the aqueous cleavage of the Si-N bond of Si(CH3)(OH)2-NHSiH3 (a cluster model of SiCN) by HF with H3PO4, 3 further explicit waters, etchant at 1 mol/L, its parts already together, associative path
functional: LC-ωPBE-D3(BJ)/SMD//B3LYP-D4
remark: this method missed its lab check
Gibbs energy of the reactant complex relative to the separated reactants (25 °C): 10.7 kJ/mol
Gibbs energy of the first transition state relative to the separated reactants (Si-F forms and H transfer, 25 °C): 34.8 kJ/mol
Gibbs energy of the intermediate relative to the separated reactants (adduct, 25 °C): -6.8 kJ/mol
Gibbs energy of the second transition state relative to the separated reactants (Si-N breaks, 25 °C): 0.4 kJ/mol
Gibbs energy of the product complex relative to the separated reactants (25 °C): -48.8 kJ/mol

gallium(III) nitride, defect pair of an As atom occupying a N lattice site and an interstitial H atom, charge 0, spin 1/2, about Cs symmetry, nucleus: N with 4 Ga at 1.90 to 1.96 Å, 1.96 Å from the atom with the most spin, mean of 2 alike
functional: r2SCAN on HSE06 geometries
remark: this charge is never the stable one
net spin on the atom (in its Voronoi cell): 0.068 electrons

HfO2 (Pca21), F on O's site next to F on O's site, charge +1, spin 1/2, on the O site with 3 Hf at a mean 2.10 Å and the O site with 3 Hf at a mean 2.10 Å, about C1 symmetry, nucleus: Hf with 7 O at 2.06 to 2.23 Å, 3.33 Å from the atom with the most spin
functional: PBEsol on HSE06 geometries
remark: this charge is never the stable one; the electron may be partly the host's own
net spin on the atom (in its Voronoi cell): 0.075 electrons

polar orthorhombic (Pca21) HfO2 with Al on 6.25% of the cation sites and W on 3.12% of the cation sites, stress-free, one quasi-random Hf29Al2WO64 cell
functional: hybrid DFT (HSE06)
remark: not checked against measurements
lattice constant a: 5.288 Å
lattice constant b: 5.000 Å
lattice constant c: 5.048 Å

zinc-blende GaP (F-43m), Sb on Ga's site, net spin 1 μB at charge +1 and 0 μB at charge 0
functional: DD-r2SCAN
remark: such barriers missed their lab check, and real ones can be far lower
classical capture barrier from the configuration-coordinate curves (hole capture at charge 0): 1.58 eV
Marcus capture barrier (hole capture at charge 0): 1.38 eV

Si (Fd-3m), interstitial Pt at the Frank partial of interstitial type, Burgers vector 1/3⟨111⟩, line along ⟨110⟩, fault plane (111), core structure: 5/7 ring, with every atom fourfold, one defect per 15.4 Å of line
functional: HSE06 on r2SCAN geometries
remark: not checked against measurements
most stable charge state (at the core, Fermi level at mid-gap): 0.00 e
most stable charge state (in the bulk, Fermi level at mid-gap): 0.00 e

amorphous In-Ga oxide (In:Ga = 2:1), O atom (bonded to 3 Ga; 2.74 Å from the defect) at an O vacancy holding one H (charge -1; as H on metal; the missing O was bonded to 2 In and 2 Ga; nearest metals In at 1.9 Å, Ga at 1.9 Å, Ga at 2.1 Å, In at 2.6 Å and Ga at 3.5 Å)
functional: HSE06 on r2SCAN geometries
remark: such values missed their lab check; a learned potential made the glass; metals trap two of the electrons, and in HSE06 such forms are almost never as stable as charge +1
quadrupole coupling C_Q of ¹⁷O: 5.20 MHz

aluminum nitride, defect pair of a Sc atom occupying an Al lattice site and a Si atom occupying an Al lattice site, charge 0, spin 1/2, about C1 symmetry, nucleus: Al with 4 N at 1.87 to 1.90 Å, 5.29 Å from the atom with the most spin
functional: PBEsol on HSE06 geometries
remark: the isotropic part lacks core polarization
isotropic ²⁷Al hyperfine coupling a: 33.7 MHz
axial ²⁷Al hyperfine coupling b (A∥ = a + 2b): 0.67 MHz

structurally distorted (100)-oriented cubic TaN with a bare surface, W atom (bonded to 4 N, and to N of the surface) of intact adsorbed W(NtBu)2(NMe2)2, adsorbed at an areal density of 0.65/nm²
functional: r2SCAN+rVV10
remark: the thin slab distorts; the surface is metastable, as it has a lower form; at best metastable, as a reacted form is lower; a bond of the surface opens
shortest bond length W-N: 1.79 Å
longest bond length W-N: 2.23 Å
bond length W-N (to the surface): 1.94 Å
height above the adsorbate-free surface's top heavy atom: 2.0 Å

Pd solute at the Σ9(114)[1-10] STGB in fcc Cu, 1 solute atom per 1.08 nm²
functional: RPBE
remark: the same calculation in r2SCAN missed its lab check
segregation energy from a substitutional site in bulk Cu (negative if bound) (most stable site): -0.25 eV

a-InZnO (In:Zn = 2:1), O atom (bonded to 3 In and 1 Zn; 3.62 Å from the defect) at interstitial H (charge +1; as a hydroxyl; nearest metals In at 2.6 Å, In at 2.7 Å, In at 2.8 Å, In at 2.9 Å and In at 3.0 Å)
functional: HSE06 on r2SCAN geometries
remark: such values missed their lab check; a learned potential made the glass
quadrupole coupling C_Q of ¹⁷O: 3.42 MHz

titanium monocarbide (Fm-3m), Sb atom occupying a Ti lattice site, chemical potentials bounded by the elemental phases or spontaneous vacancy formation, competing compounds not considered
functional: DFT (r2SCAN)
remark: not checked against measurements
solution energy (Ti-rich, Sb from bulk Sb): 5.77 eV
solution energy (C-rich, Sb from bulk Sb): 4.96 eV